First-principles data

DFT (r2SCAN) predicts that a (310) slab of HP3-SiS$_2$ has a surface energy of 0.69 J/m2.

DFT (r2SCAN) gives a (110) slab of NaLi$_2$AsO$_4$ in Pmn2$_1$, orthorhombic a surface energy of 0.51 J/m2.

DFT (r2SCAN) predicts that a (20$\bar{2}$1) slab of WC-type RuB has a surface energy of 3.08 J/m2.

DFT (r2SCAN) predicts that the (10-17) surface of geikielite (MgTiO3) in R-3 has a surface energy of 1.19 J/m2.

DFT (r2SCAN) predicts that a (105) slab of alpha-WB has a surface energy of 2.89 J/m2.

DFT (r2SCAN) gives a (111) slab of Sr$_{16}$ZrGe$_{15}$O$_{48}$ in Fm$\bar{3}$m, cubic a surface energy of 1.67 J/m2.

DFT (r2SCAN) gives a (101) slab of FeAs$_2$ in Pnnm, orthorhombic (non-spin-polarized) a surface energy of 1.39 J/m2.

DFT (r2SCAN) predicts that the (201) surface of Nd4Cu2O7 in C2/m (remark: may be polar) has a surface energy of 1.21 J/m2.

r2SCAN+rVV10 predicts that a (21$\bar{3}$0) slab of Sc$_3$Ir$_2$In$_3$ in P$\bar{6}$2m, hexagonal has a surface energy of 1.62 J/m2.

DFT (r2SCAN) predicts that a (110) slab of Rb$_2$Ti$_2$O$_5$ in C2/m, monoclinic has a surface energy of 0.50 J/m2.

DFT (r2SCAN) gives a ($\bar{1}$11) slab of CuTi$_7$(CO$_3$)$_{16}$ in P$\bar{1}$, triclinic a surface energy of 0.45 J/m2.

DFT (r2SCAN) predicts that a (10$\bar{1}$4) slab of Pd$_{15}$P$_2$ in R$\bar{3}$, rhombohedral has a surface energy of 1.50 J/m2.

r2SCAN+rVV10 gives a (10$\bar{1}$2) slab of ZrTi$_2$ in P6/mmm, hexagonal a surface energy of 2.29 J/m2.

DFT (r2SCAN) predicts that a (010) slab of Zr$_5$Ti$_7$O$_{24}$ in Pc, monoclinic has a surface energy of 1.52 J/m2.

r2SCAN+rVV10 predicts that a (100) slab of Ag$_3$BiTe$_4$ in C2/m, monoclinic has a surface energy of 0.47 J/m2.

DFT (r2SCAN) predicts that a (102) slab of KNbN$_2$ in Pbca, orthorhombic has a surface energy of 1.37 J/m2.

DFT (r2SCAN) predicts that a (0001) slab of ScAgIn in P$\bar{6}$2m, hexagonal has a surface energy of 1.25 J/m2.

DFT (r2SCAN) predicts that the (211) surface of FeGa4 in Im-3m has a surface energy of 1.10 J/m2.

r2SCAN+U gives a (110) slab of MgNi$_4$O$_8$ in Imm2, orthorhombic a surface energy of 0.77 J/m2.

DFT (r2SCAN) gives a (110) slab of Fe$_{14}$CoGe in Cmmm, orthorhombic a surface energy of 2.40 J/m2.

DFT (r2SCAN) predicts that a (331) slab of V$_2$CrRe in Fm$\bar{3}$m, cubic has a surface energy of 3.24 J/m2.

DFT (r2SCAN) predicts that the (100) surface of CaIn2O4 in Pnma has a surface energy of 1.27 J/m2.

r2SCAN+rVV10 predicts that a (011) slab of BaTeS$_3$ in Pnma, orthorhombic has a surface energy of 0.35 J/m2.

r2SCAN+rVV10 predicts that a (10$\bar{1}$0) slab of Be in P6$_3$/mmc, hexagonal has a surface energy of 2.15 J/m2. Measurements on Be (hcp, P63/mmc) find a mean surface energy of 1 J/m².

DFT (r2SCAN) predicts that a (120) slab of Ag$_7$Cd$_{16}$InGa$_8$S$_{32}$ in Cm, monoclinic has a surface energy of 0.42 J/m2.

r2SCAN+rVV10 gives a (510) slab of Hf$_5$O$_2$ in C2/c, monoclinic a surface energy of 2.18 J/m2.

r2SCAN+rVV10 predicts that a (310) slab of MgSc$_2$S$_4$ in Fd$\bar{3}$m, cubic has a surface energy of 0.92 J/m2.

DFT (r2SCAN) predicts that a (010) slab of La$_3$Ru in Pnma, orthorhombic has a surface energy of 0.69 J/m2.

DFT (r2SCAN) gives a (111) slab of YNiBC in P4/nmm, tetragonal (non-spin-polarized) a surface energy of 1.58 J/m2.

DFT (r2SCAN) predicts that a (11$\bar{2}$3) slab of CaLa$_2$SnO$_6$ in R3, rhombohedral has a surface energy of 1.09 J/m2.

r2SCAN+rVV10 predicts that a (01$\bar{1}$5) slab of Ba$_3$V$_2$S$_8$ in R$\bar{3}$m, rhombohedral has a surface energy of 0.44 J/m2.

DFT (r2SCAN) predicts that a (115) slab of Nb$_4$Au in Fmmm, orthorhombic has a surface energy of 2.05 J/m2.